amorphous form of InGaZnO₄, O atom (bonded to 2 Ga and 1 Zn; to 1 In, 2 Ga and 1 Zn without the defect; 3.92 Å from the defect) at interstitial H (charge +1; as a hydroxyl; nearest metals Ga at 2.4 Å, Ga at 2.5 Å, Zn at 2.7 Å, Ga at 3.0 Å and Ga at 3.1 Å); LAK on r2SCAN geometries (remark: such values missed their lab check; a learned potential made the glass); ¹⁷O quadrupole coupling C_Q (eQV_zz/h): 4.31 MHz